With r2SCAN+rVV10, we obtain for the band of the symmetric C-H stretch of CH3 bonded to C (6 modes per cell) at the reacting site after the step O-H* + Hf(NEt2)4 → O-Hf(NEt2)3* + HNEt2 on alpha-cristobalite SiO₂ (101) surface carrying 4.9 × 10¹⁴ single silanols/cm² (slab model with a cell area of 1.6 nm²) (remark: the product may have lower forms) an average length of the stretching bonds of 1.094 Å and a Cartesian force constant of the bonded pair projected onto the bond axis of 29.6 eV/Å².
Calculations on the band of the symmetric Ru-O stretch of O bonded to Al and three Ru (one mode per cell) at the reacting site after the step AlMe3 → AlMe2* + Me* on Ru(0001), with a quarter layer of O in hcp hollows (2×2) (1.0 nm² cell) with r2SCAN+rVV10 (remark: the product may have lower forms) yield an average length of the stretching bonds of 2.120 Å and a Cartesian force constant of the bonded pair projected onto the bond axis of 5.9 eV/Å².
Calculations on the band of the symmetric N-H stretch of hydrogen-bonded NH2 bonded to Si (one mode per cell) at the reacting site after the step N-H* + SiMe3(NMe2) → N-SiMe3* + HNMe2 on β-Si₃N₄(10-10) with 4.5 NH₂/nm² and 4.5 NH/nm² (slab model with a cell area of 1.3 nm²) with r2SCAN+rVV10 (remark: the product may have lower forms) yield an average length of the stretching bonds of 1.017 Å, a Cartesian force constant of the bonded pair projected onto the bond axis of 39.3 eV/Å² and a d_HB(H···N) of 2.14 Å.
Calculations on the band of the symmetric Mo-C stretch of CH2 bonded to C and three Mo (mixed with the skeletal bend at CH2 bonded to C and three Mo; skeletal bend at Mo bonded to C and 10 Mo; one mode per cell) at the reacting site after the step ZnEt2 → ZnEt* + Et* on bare (110)-oriented Mo (slab model with a cell area of 1.1 nm²) with r2SCAN+rVV10 (remark: the product may have lower forms) yield an average length of the stretching bonds of 2.287 Å, a Cartesian force constant of the bonded pair projected onto the bond axis of 4.8 eV/Å² and a relative contribution of the named vibration to the band of 62 %.
With rev-vdW-DF2, we obtain for the band of the antisymmetric Al-O stretch of O bonded to three Al and Mo (2 modes per cell) at the reacting site after the step MoCl5 → MoCl4* + Cl* on clean α-Al₂O₃(0001) surface (slab model with a cell area of 1.4 nm²) (remark: the product may have lower forms) an average length of the stretching bonds of 1.847 Å.
Calculations on the band of the Hf-Cl stretch of Cl bonded to Hf (mixed with the antisymmetric Hf-O stretch of OH bonded to two Hf; one mode per cell) at the reacting site after the step O-H* + HfCl4 → O-HfCl3* + HCl on amorphous HfO₂ surface with 6.7 OH groups per nm² (slab model with a cell area of 1.2 nm²) with rev-vdW-DF2 (remark: one small patch, and a learned potential made the glass; the product may have lower forms) yield an average length of the stretching bonds of 2.358 Å.
Calculations on the band of the Ge-S stretch of S bonded to Ge and Hf (mixed with the Hf-S stretch of S bonded to Ge and Hf; one mode per cell) at the reacting site after the step S-H* + HfCl4 → S-HfCl3* + HCl on Ge(100)-(2×1):H,SH (one of each per dimer, SH at the same end of every dimer in a row) (slab model with a cell area of 1.3 nm²) with rev-vdW-DF2 (remark: the product may have lower forms) yield an average length of the stretching bonds of 2.261 Å.
Calculations on the band of the symmetric Ge-H stretch of GeH3 bonded to Ge (mixed with the symmetric Ge-H stretch of GeH3 bonded to Si; one mode per cell) at the reacting site after the step Ge2H6(g) → GeH3* + GeH3* (at two bonded surface atoms (bare Si and bare Ge)) on H/Si(110) (H-capped everywhere but the reacting site) (slab model with a cell area of 1.3 nm²) with GGA-PBEsol (remark: the product may have lower forms) yield an average length of the stretching bonds of 1.539 Å.